Simulation summary

- NbMoMgC (space group P-3m1): GGA-PBEsol calculated VBM–CBM gap 0.00 eV
- CdMoTi2 (space group P4/mmm, #123): r²SCAN E_form -0.13 eV/atom
- ClHSTi (space group R3m, #160), in the unit cell of ZrSHCl: HSE06+D3(BJ) calculated VBM–CBM gap 1.85 eV
- AsCrS4 (space group C2/m, #12), initial symmetry C2/m, configuration 2: LDA (remark: doubtful: it includes the strain energy of another functional's geometry) E − E(C2/m, form 1) -99.57 meV atom⁻¹
- AlCoGa (space group P4_2/mmc, #131), [001] axis strained uniaxially by +3%: M06-SX density of states N(E) averaged over approximately EF ± 0.2 eV 0.278 states/eV per atom
- Cr2Ga2La (space group I4/mmm, #139): r²SCAN density of states N(E) averaged over approximately EF ± 0.2 eV 0.782 states/eV per atom, maximum site-projected spin moment 3.503 Bohr magnetons
- CS14 (space group R-3m, #166), under 3 GPa: HSE06+D3(BJ) lowest zone-center optical phonon frequency (negative if imaginary) 38.11 cm⁻¹
- Re3ZrS4Te4 (space group R3m): r²SCAN lattice parameter a 7.043 angstrom, lattice parameter c 19.60 angstrom, ρ_calc 7.624 g/cm³, average nearest-neighbour interatomic distance 2.504 angstrom
- AgAu2CsSe2 (space group C2/m, #12): MS1 (remark: doubtful) electron band mass 0.40 m_e
- AgCo7 (space group Fmm2, #42), biaxial ε∥ = +2%, (001) plane: GGA-PBEsol density of states N(E) averaged over approximately EF ± 0.2 eV 0.990 states/eV per atom, spin polarisation near the Fermi level -68.82 %, maximum site-projected spin moment 1.650 Bohr magnetons, average in-plane stress (tensile positive) 6.851 GPa
- double perovskite Ba2O6SbY (space group Fm-3m, #225), strained +4.5% in shear between [110] and [001]: HSE06+BSE n at 589 nm including e–h interaction 2.078
- TaW5 (space group P4/mmm, #123): r²SCAN density of states N(E) averaged over approximately EF ± 0.2 eV 0.361 states/eV per atom